Simulation summary

We ran r²SCAN on rhombohedral InSnTe2 (R-3m, No. 166) and found that its net magnetization is 0.00 Bohr magnetons per atom.
We ran r²SCAN on InSnI4 (P1) and found that its formation energy is -0.54 eV/atom.
We ran an optimally tuned hybrid (PBE-based, with a spin-orbit correction) on monoclinic Rb2HfO2(O2) (C2/c, No. 15) and found that its calculated Eg,dir − Eg,fund (OT hybrid functional) is 0.03 eV.
We ran r2SCAN+U on CuGa3V4O16 (P2/m) and found that its average volume per atom is 11.4 A^3/atom.
We ran HSE06 on orthorhombic RaLa2O4 (Pnma, No. 62) and found that its calculated electronic band gap is 4.70 eV.
We ran r²SCAN on the (2 1 0) face of tetragonal SrCoGa6 (P4/mmm, No. 123) (spin polarization neglected) and found that its surface energy per unit area is 1.05 J m⁻².
We ran r²SCAN on tetragonal Mg2RhN2 (I4/mmm, No. 139) and found that its formation energy is -0.49 eV/atom.
We ran r²SCAN on Cs2Mg2W3O12 (P213) and found that its self-trapping energy of the electron polaron is 1.16 eV, its energy of the self-trapped electron level below the conduction band edge is 2.67 eV and its energy level below the CBM of an electron self-trapped on W is 2.67 eV.
We ran r2SCAN+U on triclinic Ni7Ga2O10 (P1, No. 1) and found that its crystal density is 6.53 g/cc and its energy relative to competing phases is 49 meV atom⁻¹.
We ran r²SCAN on the (001) surface of Pd5Pb3 (Pmmn) and found that its workfunction is 4.23 eV.
When monoclinic PbSnGe2Se4 (Pm, No. 6) is calculated with HSE06, the calculated Eg^dir is 1.58 eV and the calculated band gap including spin-orbit coupling is 1.01 eV.
When Rb3AlP2 (Ibam) is calculated with r2SCAN+rVV10, the average volume per atom is 31.3 A^3/atom.
We ran r²SCAN on Ru3SeS5 (Pmn21) and found that its net magnetization is 0.00 Bohr magnetons per atom.
When H at an interstitial site (H_i) in trigonal Sc6Nb3C8 (P-31m, No. 162) is calculated with r²SCAN, the H binding energy (one added atom) is 1.41 eV, the change in cell volume induced by one extra hydrogen atom is -1.8 Å^3 and the net cell magnetic moment change ΔM for one added H atom is -0.87 μ_B.
When rhombohedral magnesium nitride (Mg3N2) (R-3c, No. 167) (spin polarization neglected) is calculated with r²SCAN, the average volume per atom is 11.9 A^3/atom.
When the (20-25) surface of Mg6Ni13Rh3Si7 (R3m) (no spin) is calculated with r²SCAN, the surface energy per unit area is 1.88 J m⁻².
We ran r²SCAN on L21 Co2FeAl and found that its shear modulus μ is 121 GPa and its tensile modulus is 303 GPa.
When HgOsO4 (Cmmm) is calculated with r²SCAN, the average volume per atom is 13.5 A^3/atom.
When tetragonal Na7InCl8 (P4/mmm, No. 123) is calculated with r2SCAN+rVV10, the crystal density is 2.50 g/cc, the energy relative to competing phases is 44 meV atom⁻¹ and the E_coh is 3.28 eV/atom.
We ran derived from HSE06, and from the study of self-trapping (r2SCAN, with the carrier's self-interaction removed), with any spin-orbit correction on triclinic MgSnF4 (P-1, No. 2) and found that its calculated conduction band minimum relative to the small hole polaron level, with any spin-orbit correction to Eg is 2.08 eV.
When BaO (P63/mmc) is calculated with r²SCAN, the crystal density is 5.12 g/cc, the energy relative to competing phases is 42 meV atom⁻¹ and the E_coh is 5.16 eV/atom. Measurements on BaO (Fm-3m) find a cohesive energy of 5.09 eV per atom. Measurements on BaO (cubic, Fm-3m) find a density of 5.992 g/cm³ (single crystal, 298 K).
When orthorhombic lanthanum oxide (La2O3) (Pnma, No. 62) is calculated with r²SCAN, the formation energy is -3.58 eV/atom. When La2O3 (P-3m1) is measured, the formation enthalpy is -1794.1 kJ/mol (298 K).
When monoclinic Na3CaTi4Si8O24 (P2, No. 3) is calculated with r²SCAN, the crystal density is 3.42 g/cc, the energy relative to competing phases is 19 meV atom⁻¹ and the E_coh is 6.22 eV/atom.
We ran an optimally tuned hybrid (PBE-based, with a spin-orbit correction) on monoclinic yttrium oxyorthogermanate (Y2GeO5) (C2/c, No. 15) and found that its calculated Eg,dir − Eg,fund (OT hybrid functional) is 0.00 eV.